DFT results

| Formula | Space group | Theory | Result | experiment |
|---|---|---|---|---|
| TaOsSn | F4̄3m | PBE | volumetric mass density 13.30 g/cc; energy above the lowest-energy combination of other phases 184 meV atom⁻¹; energy of cohesion 6.57 eV/atom; DOS at the Fermi level 1.49 per eV per atom | - |
| calcium magnesium silicide | Pnma | r2SCAN | volumetric mass density 2.24 g/cc; energy above the lowest-energy combination of other phases -89 meV atom⁻¹; energy of cohesion 3.32 eV/atom | - |
| NaCr₃O₈ | C2/m | r2SCAN | volumetric mass density 3.25 g/cc; energy above the lowest-energy combination of other phases -34 meV atom⁻¹; energy of cohesion 4.88 eV/atom | - |
| Sr₂NiPoO₆ | I4/m | r2SCAN+U | volumetric mass density 6.79 g/cc; energy above the lowest-energy combination of other phases -7 meV atom⁻¹ | - |
| NiRhZnAl | R3m | r2SCAN | volumetric mass density 8.43 g/cc; energy above the lowest-energy combination of other phases 56 meV atom⁻¹; energy of cohesion 4.44 eV/atom; DOS at the Fermi level 0.51 per eV per atom | - |
| Sr2Pb(PO4)2 | R3m | r2SCAN+rVV10 | volumetric mass density 5.68 g/cc; energy of cohesion 5.69 eV/atom | - |
| KB₂F₇ | C2 | PBE | volumetric mass density 1.50 g/cc; energy above the lowest-energy combination of other phases 10 meV atom⁻¹; energy of cohesion 5.08 eV/atom | - |
| EuPtAl₂ | Cmcm | r2SCAN | volumetric mass density 7.91 g/cc; energy of cohesion 4.70 eV/atom; DOS at the Fermi level 0.68 per eV per atom | - |
| ScRhTe | F4̄3m | PBE | volumetric mass density 7.28 g/cc; energy above the lowest-energy combination of other phases -116 meV atom⁻¹; energy of cohesion 5.15 eV/atom | - |
| LaPt5Sn | R-3m | r2SCAN | volumetric mass density 15.57 g/cc; energy above the lowest-energy combination of other phases 44 meV atom⁻¹; energy of cohesion 5.86 eV/atom; DOS at the Fermi level 0.70 per eV per atom | - |
| Cs₂(BF₄)Cl | I4/mcm | r2SCAN | volumetric mass density 3.09 g/cc; energy above the lowest-energy combination of other phases 53 meV atom⁻¹; energy of cohesion 4.50 eV/atom | - |
| RaAg₂HgSb₂ | P2₁/m | r2SCAN+rVV10 | volumetric mass density 8.68 g/cc; energy above the lowest-energy combination of other phases 41 meV atom⁻¹; energy of cohesion 2.79 eV/atom; DOS at the Fermi level 0.25 per eV per atom | - |
| TiFeSi | Pnma | r2SCAN | volumetric mass density 5.45 g/cc; energy above the lowest-energy combination of other phases -33 meV atom⁻¹; energy of cohesion 5.32 eV/atom; DOS at the Fermi level 0.25 per eV per atom | TiFeSi (ordered Fe2P-type superstructure, orthorhombic, Ima2): density 5.57 g/cm³ (directly measured density) |
| PtC2O2Cl2 | Cmcm | r2SCAN+D4 | volumetric mass density 3.23 g/cc; energy above the lowest-energy combination of other phases 111 meV atom⁻¹ | - |
| K3Bi2Br9 | P321 | r2SCAN+rVV10 | volumetric mass density 3.99 g/cc; energy above the lowest-energy combination of other phases 57 meV atom⁻¹; energy of cohesion 2.81 eV/atom | - |
| TiPt₂Zn | I4/mmm | r2SCAN | volumetric mass density 14.26 g/cc; energy of cohesion 5.29 eV/atom; DOS at the Fermi level 0.15 per eV per atom | - |